[DFT (r2SCAN)] tetragonal In2Nb6Mg [I4/mmm]: E_f = -0.03 eV per atom
[r2SCAN+rVV10] Ag2MgGeTe4 [Pc]: E_f = -0.29 eV per atom